First-principles data

LaNi<sub>2</sub>O<sub>4</sub> (I4<sub>1</sub>/a), V<sub>La</sub><sup>0</sup> defect, vs. pure elements, 28 atoms/cell
functional: PBEsol
formation energy E<sub>f</sub>: 9.90 eV

HfZr2VTe8 (P2/m), neutral Te vacancy (site 2 of 4), 24-atom cell, from the pure elements
functional: rVV10
formation energy E<sub>f</sub>: 2.75 eV

Ga4AlN4P (Imm2), neutral Al-on-P antisite, 50-atom cell, from the pure elements
functional: r2SCAN+D3(BJ)+SOC
remark: doubtful: it includes the strain energy of another functional's geometry
formation energy E<sub>f</sub>: 2.60 eV

In<sub>2</sub>GaAl<sub>4</sub>P<sub>7</sub> (Cm), V<sub>Al</sub><sup>0</sup> defect (site 4 of 4), vs. pure elements, 28 atoms/cell
functional: LDA
remark: doubtful: it includes the strain energy of another functional's geometry
formation energy E<sub>f</sub>: 5.11 eV

MgZn<sub>7</sub>O<sub>8</sub> (R3m), V<sub>O</sub><sup>0</sup> defect (site 2 of 8), vs. pure elements, 48 atoms/cell
functional: PBEsol
formation energy E<sub>f</sub>: 3.77 eV

Be<sub>2</sub>ZnTe<sub>3</sub> (Cc), Zn<sub>Be</sub><sup>0</sup> defect (site 1 of 2), vs. pure elements, 36 atoms/cell
functional: r2SCAN
formation energy E<sub>f</sub>: -0.10 eV

CoCrFeO4 (Imma), neutral O interstitial, 28-atom cell, from the pure elements
functional: PBEsol
remark: not the ground state; doubtful
formation energy E<sub>f</sub>: 1.87 eV

Mg<sub>2</sub>Pd<sub>5</sub>Au<sub>5</sub> (C2/m), Mg<sub>Pd</sub><sup>0</sup> defect (next to 6 Au, 2 Mg and 4 Pd), vs. pure elements, 36 atoms/cell
functional: HSE06
remark: doubtful: it includes the strain energy of another functional's geometry
formation energy E<sub>f</sub>: -1.05 eV

Zr5Sn3C (P63/mcm), neutral Zr vacancy (17-fold site), 36-atom cell, from the pure elements
functional: PET-MAD-S 1.6 (machine-learned potential)
formation energy E<sub>f</sub>: 4.03 eV

Mo<sub>2</sub>CoNi (P4/mmm), V<sub>Ni</sub><sup>0</sup> defect, vs. pure elements, 32 atoms/cell
functional: PBEsol
formation energy E<sub>f</sub>: 2.44 eV

MnPd<sub>5</sub>Bi (P4/mmm), V<sub>Pd</sub><sup>0</sup> defect (12-fold site), vs. pure elements, 28 atoms/cell
functional: r2SCAN
formation energy E<sub>f</sub>: 1.62 eV

HfTi2N3 (P4/nmm), neutral Ti-on-Hf antisite, 48-atom cell, from the pure elements
functional: PET-OMAD-S (machine-learned potential)
formation energy E<sub>f</sub>: -0.17 eV

CaMgP<sub>2</sub>Se<sub>6</sub>, Mg<sub>P</sub><sup>0</sup> defect in a sheet, vs. pure elements, 30 atoms/cell
functional: PBEsol
formation energy E<sub>f</sub>: 1.92 eV

Pd<sub>5</sub>CuGa<sub>6</sub> (C2/m), V<sub>Pd</sub><sup>0</sup> defect (site 2 of 3), vs. pure elements, 36 atoms/cell
functional: r2SCAN+SOC
remark: doubtful: it includes the strain energy of another functional's geometry
formation energy E<sub>f</sub>: 0.88 eV

InBi<sub>4</sub>Se<sub>7</sub> (P-3m1), In<sub>i</sub><sup>0</sup> defect, vs. pure elements, 36 atoms/cell
functional: rVV10
formation energy E<sub>f</sub>: 0.63 eV

SrIn2N2 (P63/mmc), neutral Sr vacancy, 40-atom cell, from the pure elements
functional: r2SCAN
remark: doubtful
formation energy E<sub>f</sub>: 5.04 eV

La<sub>2</sub>Pd<sub>2</sub>Bi (P4/mbm), Bi<sub>Pd</sub><sup>0</sup> defect, vs. pure elements, 30 atoms/cell
functional: mBEEF
remark: doubtful: it includes the strain energy of another functional's geometry
formation energy E<sub>f</sub>: 0.54 eV

Na<sub>3</sub>PoF (Pm-3m), V<sub>Na</sub><sup>0</sup> defect, vs. pure elements, 40 atoms/cell
functional: HSE06
remark: doubtful: it includes the strain energy of another functional's geometry
formation energy E<sub>f</sub>: 2.52 eV

Ga2PSb (P1), neutral Sb vacancy (site 2 of 3), 24-atom cell, from the pure elements
functional: LDA
remark: doubtful: it includes the strain energy of another functional's geometry
formation energy E<sub>f</sub>: 2.57 eV

Sc<sub>3</sub>PtC (Imma), V<sub>Sc</sub><sup>0</sup> defect (15-fold site), vs. pure elements, 30 atoms/cell
functional: HSE06
remark: doubtful: it includes the strain energy of another functional's geometry
formation energy E<sub>f</sub>: 3.69 eV

Ba<sub>4</sub>BiSe<sub>2</sub> (I4<sub>1</sub>/amd), V<sub>Bi</sub><sup>0</sup> defect, vs. pure elements, 28 atoms/cell
functional: r2SCAN+SOC
formation energy E<sub>f</sub>: 3.80 eV

ScInAlN<sub>3</sub> (P3m1), V<sub>N</sub><sup>0</sup> defect (next to 3 In and 1 Sc), vs. pure elements, 48 atoms/cell
functional: MACE-MPA-0 (machine-learned potential)
formation energy E<sub>f</sub>: 1.04 eV

L21 ZrFe<sub>2</sub>Si, Fe<sub>Si</sub><sup>0</sup> defect, vs. pure elements, 32 atoms/cell
functional: AM05
remark: doubtful: it includes the strain energy of another functional's geometry
formation energy E<sub>f</sub>: 2.75 eV

ScIn<sub>4</sub>AlN<sub>6</sub> (C2), Sc<sub>In</sub><sup>0</sup> defect (site 4 of 4), vs. pure elements, 36 atoms/cell
functional: MACE-MPA-0 (machine-learned potential)
formation energy E<sub>f</sub>: -3.33 eV

Ga4P3Sb (R3m), neutral P vacancy (site 2 of 3), 32-atom cell, from the pure elements
functional: MS0
remark: doubtful: it includes the strain energy of another functional's geometry
formation energy E<sub>f</sub>: 3.32 eV

HgZnSe<sub>2</sub> (Pmn2<sub>1</sub>), V<sub>Se</sub><sup>0</sup> defect (next to 1 Hg and 3 Zn), vs. pure elements, 32 atoms/cell
functional: PET-OMat-S (machine-learned potential)
formation energy E<sub>f</sub>: 1.64 eV

Cd<sub>3</sub>Zn<sub>5</sub>S<sub>5</sub>Se<sub>3</sub> (Cm), Cd<sub>Zn</sub><sup>0</sup> defect (site 3 of 5), vs. pure elements, 32 atoms/cell
functional: PBEsol
formation energy E<sub>f</sub>: 0.34 eV

Zr<sub>3</sub>N<sub>2</sub>S (P6<sub>3</sub>/mmc), V<sub>S</sub><sup>0</sup> defect, vs. pure elements, 48 atoms/cell
functional: HSE06
remark: doubtful: it includes the strain energy of another functional's geometry
formation energy E<sub>f</sub>: 4.12 eV

MgHg<sub>4</sub>SeTe<sub>4</sub> (Imm2), Se<sub>Hg</sub><sup>0</sup> defect (site 1 of 4), vs. pure elements, 30 atoms/cell
functional: r2SCAN
formation energy E<sub>f</sub>: 1.48 eV

CaLa<sub>2</sub>In<sub>9</sub> (P4/mmm), V<sub>La</sub><sup>0</sup> defect, vs. pure elements, 24 atoms/cell
functional: HSE06
remark: doubtful: it includes the strain energy of another functional's geometry
formation energy E<sub>f</sub>: 3.11 eV

ScCuZrSe<sub>4</sub> (Imma), O<sub>i</sub><sup>0</sup> defect, vs. pure elements, 28 atoms/cell
functional: LDA
remark: doubtful: it includes the strain energy of another functional's geometry
formation energy E<sub>f</sub>: -1.84 eV

HfZr<sub>3</sub>V<sub>2</sub>N<sub>6</sub> (P-1), N<sub>i</sub><sup>0</sup> defect, vs. pure elements, 24 atoms/cell
functional: rev-vdW-DF2
remark: doubtful: it includes the strain energy of another functional's geometry
formation energy E<sub>f</sub>: 3.60 eV